Q: What does PBEsol+D3(BJ) give for Na2AgCl3 (space group Immm) (+2% biaxial strain in the (001) plane) (remark: without LO-TO splitting)?
A: The top optical phonon is 210 cm-1.

Q: What does RPA@r²SCAN give for SrPtH2 (space group R-3m)?
A: The energy of formation is -0.60 eV/atom.

Q: What does DFT-PBEsol give for monoclinic CdBi2Te2Se2 (space group C2)?
A: The volume is 30.1 Å³/atom.

Task: estimate the DFT-PBEsol result for RbTaSCl4 (space group C2) (-2% biaxial strain in the (010) plane).
Answer: longest distance from Cl to its first shell of neighbours 2.361 Å and strain normal to the (010) plane 1.683 %

Task: estimate the DFT-PBEsol result for cubic Mg3ZnO4 (space group P-43m) (at 8 gigapascals) (remark: without LO-TO splitting).
Answer: top optical phonon 579 cm-1

Q: What does DFT-HSE06 give for rhombohedral CoNiGeSi3 (space group R3m) (+1.6% [0001] uniaxial strain)?
A: The density of states within about 0.2 eV of the Fermi level is 0.158 states/eV per atom, the energy relative to the unstrained cell is 1.956 meV/atom and the uniaxial stress, positive in tension is 3.160 GPa.

Task: estimate the B1WC result for rhombohedral AlBN2 (space group R3m).
Answer: calculated band gap 4.40 eV

Task: estimate the PET-OMat-S (machine-learned potential) result for Sr2Ag6AlGa3 (space group P-6m2) (remark: without LO-TO splitting).
Answer: top optical phonon 268 cm-1

Task: estimate the DFT-PBEsol result for tetragonal VPt (space group P4/mmm) (under uniaxial strain of +2% in the [001] direction, other dimensions fixed).
Answer: lowest optical phonon at the zone centre (negative if imaginary) 163.3 cm⁻¹

Q: What does r²SCAN+D4 give for tetragonal CuZn2AlS4 (space group I-4)?
A: The lowest optical phonon at the zone centre (negative if imaginary) is 90.84 cm⁻¹, the mean electronic relative permittivity is 5.727 and the long-wavelength refractive index (mean over directions) is 2.393.

Q: What does MACE-MPA-0 (machine-learned potential) give for hexagonal Y2Cu2Te (space group P-6m2)?
A: The shear modulus (Hill average) is 24.79 GPa, the Young's modulus (Hill average) is 65.70 GPa, the elastic constant C11 is 96.80 GPa, the elastic constant C12 is 49.55 GPa, the elastic constant C13 is 45.04 GPa and the elastic constant C33 is 91.80 GPa.

Q: What does DFT-PBEsol give for TaNbCuNi (space group P4mm)?
A: The density of states within about 0.2 eV of the Fermi level is 0.634 states/eV per atom, the mean Fermi velocity is 3.084 10⁵ m/s, the Drude plasma energy (mean over directions) is 3.861 eV, the Drude plasma energy (in the basal plane) is 4.182 eV, the Drude plasma energy (along c) is 3.121 eV and the resistivity times mean free path, ρλ (mean over directions) is 14.14 10⁻¹⁶ Ω m².